Calculated properties

r²SCAN with HSE06 band edges gives Dy on β-Ga2O3(001) (remark: this method failed its lab check; 4f levels left out) an n-type Schottky barrier of -0.06 eV and a p-type Schottky barrier of 4.25 eV.
r²SCAN+rVV10 with HSE06 band edges gives Ti(0001) (P6<sub>3</sub>/mmc) on Cu<sub>2</sub>HgSiTe<sub>4</sub>(001) (I-42m) (remark: this method failed a lab check: a barrier's change between two metals on one substrate) an n-type Schottky barrier of 0.38 eV and a p-type Schottky barrier of 0.31 eV.
r²SCAN+rVV10 with HSE06 band edges predicts that Cr(110) on Na2O(111) (antifluorite structure) has an n-type Schottky barrier of 2.42 eV.
r²SCAN with HSE06 band edges gives the Zr<sub>3</sub>Au/Ge(110) interface (remark: this method failed its lab check) an n-type Schottky barrier of 0.53 eV and a p-type Schottky barrier of 0.12 eV.
r²SCAN with hybrid band edges predicts that a GaN channel with an In<sub>0.6</sub>La<sub>0.4</sub>O<sub>1.5</sub> dielectric (remark: a learned potential made the glass; this method failed a lab check: barrier for electrons) has a conduction band offset (CBO, barrier for electrons) of -0.607 eV.
r²SCAN with HSE06 band edges gives the NiGe/BeTe(001) interface (remark: this method failed a lab check: a barrier's change between two contacts on one III–V crystal; this method failed a lab check: a barrier's change between two nitrides or other such compounds on Si or Ge) an n-type Schottky barrier of 1.66 eV and a p-type Schottky barrier of 0.75 eV.
r²SCAN+rVV10 with HSE06 band edges gives NbRh<sub>3</sub>(111) (Pm-3m) on ZnPdF<sub>6</sub>(01-12) (R-3) (remark: this method failed a lab check: a barrier's change between two metals on one substrate) an n-type Schottky barrier of 0.52 eV and a p-type Schottky barrier of 3.38 eV.
r²SCAN with HSE06 band edges predicts that the MgPd/3C-SiC(100) interface (remark: this method failed its lab check) has an n-type Schottky barrier of 0.72 eV and a p-type Schottky barrier of 1.50 eV.
r²SCAN with HSE06 band edges gives the Sc<sub>2</sub>Pt/AlN(000-1) interface (remark: this method failed its lab check) an n-type Schottky barrier of 1.91 eV and a p-type Schottky barrier of 3.69 eV.
r²SCAN+rVV10 with HSE06 band edges gives Fe<sub>3</sub>Al(110) (Fm-3m) on MgGeAs<sub>2</sub>(110) (I-42d) (remark: this method failed a lab check: a barrier's change between two metals on one substrate) an n-type Schottky barrier of 0.52 eV and a p-type Schottky barrier of 1.00 eV.
r²SCAN+rVV10 with HSE06 band edges predicts that Re(0001) (P6<sub>3</sub>/mmc) on HfSe<sub>3</sub>(001) (P2<sub>1</sub>/m) (remark: this method failed a lab check: a barrier's change between two metals on one substrate) has an n-type Schottky barrier of 0.01 eV and a p-type Schottky barrier of 0.82 eV.
r²SCAN with HSE06 band edges gives ErSi on Si(110), with segregated B (remark: this method failed its lab check; 4f levels left out) an n-type Schottky barrier of 0.63 eV and a p-type Schottky barrier of 0.49 eV.
r²SCAN with HSE06 band edges gives the Nb/4H-SiC(000-1) interface (remark: this method failed its lab check) an n-type Schottky barrier of 0.88 eV and a p-type Schottky barrier of 2.25 eV.
r²SCAN+rVV10 with HSE06 band edges predicts that the interface between Ti(0001) and HfSiO<sub>4</sub>(100) (zircon structure) has an n-type Schottky barrier of 2.29 eV.
r²SCAN+rVV10 with HSE06 band edges gives TiSi<sub>2</sub>(010) (Cmcm) on AgInTe<sub>2</sub>(110) (I-42d) (remark: this method failed a lab check: a barrier's change between two metals on one substrate) an n-type Schottky barrier of 0.14 eV and a p-type Schottky barrier of 0.66 eV.
r²SCAN with HSE06 band edges gives the TiSi<sub>2</sub>/CdS(0001) interface (remark: this method failed a lab check: a barrier's change between two contacts on one III–V crystal; this method failed a lab check: a barrier's change between two nitrides or other such compounds on Si or Ge) an n-type Schottky barrier of -0.34 eV and a p-type Schottky barrier of 2.50 eV.
r²SCAN with HSE06 band edges predicts that the ZrCr<sub>2</sub>/F-terminated diamond(100) interface (remark: this method failed its lab check) has an n-type Schottky barrier of 0.32 eV and a p-type Schottky barrier of 4.97 eV.
r²SCAN with HSE06 band edges gives the NiSb<sub>2</sub>/GaN(10-10) interface (remark: this method failed its lab check) an n-type Schottky barrier of 0.98 eV and a p-type Schottky barrier of 2.17 eV.
r²SCAN+rVV10 with HSE06 band edges predicts that TiSi(001) (Pnma) on TiO<sub>2</sub>(110) (P4<sub>2</sub>/mnm) (remark: this method failed a lab check: a barrier's change between two metals on one substrate) has an n-type Schottky barrier of 0.40 eV and a p-type Schottky barrier of 2.97 eV.
r²SCAN with HSE06 band edges gives HfGe2 on Ga2AsP(001) (remark: this method failed a lab check: a barrier's change between two contacts on one III–V crystal; this method failed a lab check: a barrier's change between two nitrides or other such compounds on Si or Ge) an n-type Schottky barrier of 1.15 eV and a p-type Schottky barrier of 0.65 eV.
r²SCAN+rVV10 with HSE06 band edges gives VIr<sub>3</sub>(110) (Pm-3m) on AlSb(110) (F-43m) (remark: this method failed a lab check: a barrier's change between two metals on one substrate) an n-type Schottky barrier of 1.05 eV and a p-type Schottky barrier of 0.50 eV.
r²SCAN with HSE06 band edges gives the HfGa<sub>3</sub>/ZnO(10-10) interface (remark: this method failed its lab check) an n-type Schottky barrier of -0.40 eV and a p-type Schottky barrier of 2.90 eV.
r²SCAN with HSE06 band edges predicts that the Ni<sub>2</sub>P/AlN(10-10) interface (remark: this method failed its lab check) has an n-type Schottky barrier of 2.73 eV and a p-type Schottky barrier of 2.88 eV.
r²SCAN with HSE06 band edges predicts that the α-FeSi<sub>2</sub>/Si(110) interface (remark: this method failed its lab check) has an n-type Schottky barrier of 0.52 eV and a p-type Schottky barrier of 0.59 eV. Experiment gives FeSi2 on Si a Schottky barrier for electrons of 0.98 eV ((111) face, laterally homogeneous, image-force corrected, I/V).
r²SCAN with hybrid band edges gives amorphous Hf0.7Ti0.3O2 on 4H-SiC (remark: a learned potential made the glass; this method failed a lab check: barrier for electrons) a conduction band offset (CBO, barrier for electrons) of 0.166 eV.
r²SCAN with HSE06 band edges predicts that the ScSe/c-BN(001) interface (remark: this method failed its lab check) has an n-type Schottky barrier of 3.51 eV and a p-type Schottky barrier of 2.27 eV.
r²SCAN+rVV10 with HSE06 band edges gives the interface between Ir(111) and LaOCl(001) (matlockite structure) an n-type Schottky barrier of 2.28 eV.
r²SCAN+rVV10 with HSE06 band edges predicts that monolayer HfS2 on Au(100) (remark: this method failed a lab check: a barrier's change between two contacts, against spectra) has an n-type Schottky barrier of 0.326 eV and a p-type Schottky barrier of 1.727 eV.
r²SCAN+rVV10 with HSE06 band edges predicts that Ni<sub>3</sub>Sn<sub>4</sub>(001) (C2/m) on AlInAs<sub>2</sub>(100) (P-4m2) [zincblende (110)] (remark: this method failed a lab check: a barrier's change between two metals on one substrate) has an n-type Schottky barrier of 0.41 eV and a p-type Schottky barrier of 0.99 eV.
r²SCAN with HSE06 band edges predicts that ZrZn on AlN(0001) (remark: this method failed its lab check) has an n-type Schottky barrier of 2.47 eV and a p-type Schottky barrier of 3.14 eV.
r²SCAN+rVV10 with HSE06 band edges gives the interface between Pt(111) and La<sub>2</sub>O<sub>3</sub>(0001) (A-type sesquioxide structure) an n-type Schottky barrier of 3.32 eV.
r²SCAN with HSE06 band edges predicts that the GdSi<sub>2</sub>/Ge(100) interface (remark: 4f levels left out) has an n-type Schottky barrier of 0.27 eV and a p-type Schottky barrier of 0.38 eV.